DFT results

- SnLi2GeAs2 in P1, no. 1: TASK density of states within about 0.2 eV of the Fermi level 0.195 states/eV per atom
- GeCl4 in I-42m: r2SCAN+D3(BJ) (remark: without LO-TO splitting) top optical phonon 436 cm-1
- Pt2S2SeTe in P3m1, no. 156: rVV10 elastic constant C33 35.32 GPa, elastic constant C44 22.93 GPa, Poisson's ratio (Hill average) 0.265
- ordered CdSe0.25Te0.75 in Pmm2, no. 25: DFT-PBEsol (remark: without LO-TO splitting) top optical phonon 175 cm-1
- Li4HF3 in Pm-3m, no. 221, +2.25% shear strain between [110] and [001]: DFT-r2SCAN mean distance to the nearest neighbour 1.999 Å, shortest distance from Li to its first shell of neighbours 1.999 Å, longest distance from Li to its first shell of neighbours 1.999 Å
- GaAl4As3Sb2 in R3m: r2SCAN+SOC (remark: doubtful: it includes the strain energy of another functional's geometry) energy of formation -0.43 eV/atom
- lithium selenoindate in R-3m, no. 166: PBEsol+D3 volume 20.8 Å³/atom
- Ba2Ag2AsSb in P-6m2: DFT-HSE06 bulk modulus 44 GPa